Crystal; Space group; Case; Functional; Remark; Result
pyridine adsorbed on bare α-Al2O3(0001); -; 0.73 intact molecules per nm²; HSE06-D3//r²SCAN+rVV10; -; adsorption energy E_ads (negative = exothermic) -2.13 eV
Si(110) slab with one H adsorbed on each Si atom of the top layer; -; reaction Si-H* + SiCl4 → Si-SiCl3* + HCl, 1.25 nm² periodic slab, gas held at 10 Pa; transition-state theory on ωB97M-V//r²SCAN+rVV10; "r2SCAN+rVV10 missed its lab check on sticking probabilities; with estimated vibrations"; log10 of the surface reaction rate constant relative to the adsorbed state, k in s⁻¹, T = 250 °C -17.7
NH₂/NH-terminated β-Si₃N₄(0001) with 6.0 NH₂ nm⁻² and 6.0 NH nm⁻²; -; "surface N atom (bonded to 2 H and Si, and to F of the adsorbate; donating an H bond to F; level with the adsorbate-free surface's top heavy atom) beside reacted ClF3 (split into ClF2 (with no bond to the surface) and F (on N)), adsorption density 0.67 nm⁻²"; r²SCAN on r²SCAN+rVV10 geometries; other products may be lower; ground-state QTAIM charge of N -0.81 e
Langmuir–Hinshelwood step cyclo[C(C(CH₂)(CH₃))CHCHC(CH₃)CHCH](a) + O(a) → cyclo[C(C(CH₂)₂)CHCHC(CH₃)CHCH](a) + OH(a) over Ru(10-15); -; -; r²SCAN+rVV10//rev-vdW-DF2; the same calculation in rev-vdW-DF2 missed its lab check; reaction barrier referenced to the separately adsorbed reactants 1.59 eV
tetragonal (P42/nmc) HfO2 with Ce on 6.25% of the cation sites, with the dopants filling adjacent cation planes in turn, normal to the polar phase's b axis; -; stress-free, Hf30Ce2O64 cell; r²SCAN+rVV10; -; "Z*(Ce), mean 5.32 e; Z*(Hf), mean 5.31 e; Z*(O), mean -2.66 e"
3-hexyne adsorbed on TiN(111), with a full layer of O in the places of the next N, and H on one O in three; -; 0.62 intact molecules per nm²; vdW-DF2; "not checked against measurements; an idealized termination"; adsorption energy E_ads (negative = exothermic) -0.75 eV
amorphous In-Ga-Zn oxide (In:Ga:Zn = 3:1:2); -; "O atom (bonded to 3 In and 1 Zn; 2.78 Å from the defect) at interstitial H (charge -1; as a hydroxyl; nearest metals In at 2.3 Å, In at 2.4 Å, In at 2.4 Å, In at 2.8 Å and In at 2.9 Å)"; LAK on r²SCAN geometries; "such values missed their lab check; a learned potential made the glass; it may ionize in a larger cell; metals trap two of the electrons, and in HSE06 such forms are almost never as stable as charge +1"; ¹⁷O quadrupole coupling constant (C_Q) -2.29 MHz
CuAl₂; I4/mcm; vacancy-mediated migration of Zr, replacing aluminum, paired with a vacancy on the Al sublattice, rich limits from elemental solids or vacancy formation energy falling to zero, secondary compounds ignored; optB86b-vdW on r²SCAN geometries; "the same calculation in r2SCAN missed its lab check; an upper bound; diffusion in real samples may be far faster"; "Cu-rich activation energy for diffusion via equilibrium vacancies 1.81 eV; Al-rich activation energy for diffusion via equilibrium vacancies 2.05 eV"
model SiOCH: methylated a-SiO₂, 2.8 Si-CH₃ nm⁻², 1.4 OH nm⁻²; -; "reaction [C4H9O3P]H* + Hf(NMe2)4 → [C4H9O3P]Hf(NMe2)3* + HNMe2 (Hf(NMe2)4 = tetrakis(dimethylamido)hafnium) at a full inhibitor layer of butylphosphonic acid (bound by BuPO3H2 + OH* → PC4H10O3* + H2O; 0.7 per nm²), 1.45 nm² periodic slab model"; HSE06-D3(BJ)//r²SCAN+rVV10; "not checked against measurements; from a constrained structure, not a true saddle; one patch of a glass that a learned potential made; the slab may have a lower form"; energy of the transition state with respect to the separated reactants -1.10 eV
native oxide of Co metal (wurtzite CoO(0001) model, 5.7 bridging OH groups per nm²); -; reaction MoCl5 → MoCl4* + Cl*, 1.40 nm² periodic slab, gas held at 10 Pa; transition-state theory on HSE06-D3(BJ)//r²SCAN+rVV10; "r2SCAN+rVV10 missed its lab check on sticking probabilities; a higher saddle may lie on the way; a lower path may exist; includes a rearrangement of the surface; its electronic state is in doubt; other bonds change too; the product can fall back, so it assumes a further step that takes 1 s"; "log10(r_net / s⁻¹) per site at 150 °C, competing reactions neglected -8.6; log10(r_net / s⁻¹) per site at 250 °C, competing reactions neglected -6.9; log10(r_net / s⁻¹) per site at 350 °C, competing reactions neglected -5.8; log10(r_net / s⁻¹) per site at 450 °C, competing reactions neglected -5.0"
gas-phase reaction PMe2(NCO) → PMe2 + NCO; -; -; PBE0-D3(BJ); not checked against measurements; "bond dissociation energy at 298 K (as an enthalpy) 373.8 kJ/mol; molar reaction entropy Δ_rS_m at 298 K and 1 bar 165 J/(mol K)"
native molybdenum oxide, modeled as amorphous MoO₃ with 4.1 OH groups per nm², compared with amorphous SiO₂ with 4.1 OH groups per nm²; -; initial uptake of tricarbonyl(trimethylenemethane)ruthenium with no inhibitor, under 10 Pa of precursor; transition-state theory on rev-vdW-DF2//r²SCAN+rVV10 (no better than guessing on published processes); "this method missed its lab check on sticking probabilities; first steps on ideal surfaces, not a film's selectivity; one patch of a glass that a learned potential made; the reference surface relaxed to a lower form; the slab has a lower form; this approach missed its lab check on selectivity; uptake on oxidised Mo may be too low"; log₁₀ of the uptake-rate ratio of oxidized Mo to SiO₂ at 150 °C 1.9
reaction cod* + O* → cyclo[CCH2CH2CHCHCH2CH2CH]* + OH* on Rh(211); -; cod: 1,5-cyclooctadiene; RPBE//rev-vdW-DF2; not checked against measurements; reaction energy E_rxn, non-interacting separate adsorbates -0.12 eV
4H-SiC; P63mc; interstitial W, net spin 1 μB at charge +1 and 0 μB at charge 0; HISS; "from an extrapolated curve; such barriers missed their lab check, and real ones can be far lower"; classical barrier for hole capture at charge state 0 (configuration-coordinate diagram) 2.36 eV
gas-phase dissociative ionization e⁻ + GaH2(OtBu) → GaH(OtBu)⁺ + H + 2 e⁻; -; -; CCSD(T)//ωB97X-D3(BJ); not checked against measurements; reaction threshold energy from thermochemistry at 0 K 10.09 eV
a-InGaO (In:Ga = 2:1); -; "Ga atom (bonded to 4 O; 3.73 Å from the defect) at interstitial H (charge +1; as a hydroxyl; nearest metals Ga at 2.4 Å, In at 2.4 Å, Ga at 2.6 Å, Ga at 2.6 Å and In at 2.8 Å)"; r²SCAN; "such values missed their lab check; a learned potential made the glass; includes a lasting rearrangement of the glass; the sign means little, as η is near 1"; "C_Q (e²qQ/h) of ⁷¹Ga 12.4 MHz; quadrupolar asymmetry 0.91"
amorphous In-Ga oxide (In:Ga = 1:5); -; Ga atom (bonded to 5 O at 1.85 to 2.03 Å), defect-free, quenched sample 1; LAK on r²SCAN geometries; "such values missed their lab check; a learned potential made the glass"; C_Q (e²qQ/h) of ⁷¹Ga -17.9 MHz
amorphous-phase InGaZnO₄; -; O atom (bonded to 1 In, 2 Ga and 1 Zn at 1.83 to 2.45 Å), defect-free quenched configuration #7; HSE06 on r²SCAN geometries; "such values missed their lab check; a learned potential made the glass; the sign means little, as η is near 1"; ¹⁷O quadrupole coupling constant (C_Q) 4.45 MHz
ScCo₂Si₂; I4/mmm; relaxed using the r2SCAN functional; PBEsol + Boltzmann transport with a constant relaxation time; "the same calculation in r2SCAN missed its lab check on Hall coefficients for a constant mean free path; a component's sign depends on the scattering that is assumed"; "initial slope dρ_H/dB of the ordinary Hall resistivity for B ∥ a at 295 K (negative if electron-like) 5.47 ×10⁻¹⁰ m³/C; ordinary weak-field Hall coefficient at 295 K with the field along the c axis (negative for electron-like carriers) 4.36 ×10⁻¹⁰ m³/C; directionally averaged low-field Hall coefficient R_0 at T = 295 K 5.10 ×10⁻¹⁰ m³/C"
formation of TiBr₃* and an adsorbed bromine atom from TiBr₄* on silicon-terminated C49-type TiSi₂(021) (Miller indices for a < c < b); -; -; RPBE//rev-vdW-DF2; "this method puts whole depositions too far uphill; the surface itself rearranges"; reaction energy E_rxn, non-interacting separate adsorbates -0.56 eV
exit-channel complex of the gas-phase MoOF₄ + Al(CH₃)₂Cl → MoOClF₃ + Al(CH₃)₂F ligand exchange; -; in the singlet electronic state; ωB97X-V; -; "additional inter-reactant F–Al bond distance 1.90 Å; bond order (Mayer) of the additional F···Al bonding interaction between the reactants 0.44; Hirshfeld charge of the first reactant fragment -0.01 e"
wurtzite AlN with 4.17% Li and 4.17% Ta on the cation sublattice; -; zero pressure, one Al₄₄Li₂Ta₂N₄₈ SQS; r²SCAN; not checked against measurements; "a-axis lattice constant 3.132 Å; cell length c 4.983 Å"
N impurity at a coherent Ir(111)–Ru(0001) interface; -; areal solute density 1/0.77 nm⁻², commensurate 1:1 surface cells, θ = 0°, ε(Ru) = 0.5%, 0.5%; RPBE; "the same calculation in r2SCAN missed its lab check; an idealized interface, with no sites tried inside the Ru; the conductor would break within itself first"; solute-induced change in the work of separation per solute atom in the Rice-Wang model, solute on the Ru side after fracture (negative = embrittling) -3.27 eV
threefold-coordinated Ga with a dangling bond, bonded to two As and one O, near the interface of Al₂O₃ on the Ga-terminated GaAs(001) surface; -; 0.8 Å into the GaAs from interface 1, the upper cation-terminated (001) face of GaAs against Al2O3, total charge 0, reaction: Ga• + H2 → Ga-H + H; HSE06 + transition-state theory with a kT/h prefactor; "one path at one site in one model; the released atom ends up bonded, not free; not checked against measurements"; "log₁₀ of the forward reaction rate (s⁻¹) including zero-point energy at 125 °C 5.6; log₁₀ of the forward reaction rate (s⁻¹) including zero-point energy at 400 °C 8.8; log10(k_rev/s⁻¹) with zero-point energy correction at 125 °C 3.2; log10(k_rev/s⁻¹) with zero-point energy correction at 400 °C 7.4"
ZnO; -; Cr_Zn, charge +2, spin 1, about C3v symmetry, nucleus: O with 4 Zn at 1.94 to 1.99 Å, 3.79 Å from the atom with the most spin, mean of 6 alike; r²SCAN on HSE06 geometries; -; "¹⁷O quadrupole coupling constant 0.30 MHz; N↑ − N↓ in the atom's Voronoi cell 0.001 electrons"
a free-standing (110) film of 8 cation layers cut from polar orthorhombic (Pca21) ZrO2; -; polar axis c, with 1 H2O taken up on each face per 37 Å² cell; one-shot HSE06 on r²SCAN+rVV10 orbitals and geometries; "this method missed its lab check; sensitive to the arrangement of H; the k-mesh can miss a band edge"; mean bulk-based ionization potential (IP) of the top and bottom surfaces 7.12 eV
surface reaction CH₃C(CH)O_ads → CH₃CO_ads + CH_ads over Ir(111); -; -; harmonic transition-state theory on optB88-vdW//rev-vdW-DF2; the same calculation in rev-vdW-DF2 missed its lab check on barriers; "log10 k_f(200 °C) in s⁻¹ 5.8; log10 k_f(300 °C) in s⁻¹ 7.0; log10 k_f(400 °C) in s⁻¹ 7.8; log10 k_b (s⁻¹ per site, unit coverages) at 300 °C 2.2"
an isolated pair of neutral Ag and Cd atoms; -; lowest electronic state found, spin-unrestricted; scalar-relativistic Hartree-Fock; unlike r2SCAN's; "number of spin-up minus spin-down electrons with the atoms 0.4 Å apart 5; number of spin-up minus spin-down electrons with the atoms 0.45 Å apart 5"
O-atom transfer MoCl₄(g) + N₂O(g) → MoOCl₄(g) + N₂(g); -; -; PBE0-D3(BJ)//ωB97X-D3(BJ); "the same calculation in ωB97M-V missed its lab check on activation energies; spin-contaminated"; ΔH‡(298 K) relative to separated reactants on the singlet surface 136.5 kJ/mol
the gas-phase ion-pair formation e⁻ + Si(OH)(OMe)3 → Si(OH)(OMe)2⁺ + OCH3⁻ + e⁻; -; -; B2GP-PLYP-D3(BJ)//ωB97X-D3(BJ); not checked against measurements; reaction threshold energy from thermochemistry at 0 K 9.99 eV
diffusion of Ge along the boundary of a Σ7 (321)[-111] symmetric tilt bicrystal of fcc Au; -; -; PBEsol; the same calculation in r2SCAN missed its lab check; ΔE for moving the solute from its most stable bulk Au site to the segregation site (negative = downhill) -0.62 eV
amorphous oxide with a metal composition of In:Ga:Zn = 5:1:3; -; "O atom (bonded to 4 Zn; 3.13 Å from the defect) at an O vacancy (charge +2; the missing O was bonded to 2 In and 2 Zn; nearest metals Zn at 2.3 Å, In at 2.6 Å, Zn at 2.8 Å, In at 2.8 Å and Ga at 3.1 Å)"; r²SCAN; "such values missed their lab check; a learned potential made the glass; includes a lasting rearrangement of the glass"; "¹⁷O quadrupole coupling constant (C_Q) 1.90 MHz; quadrupolar asymmetry 0.57"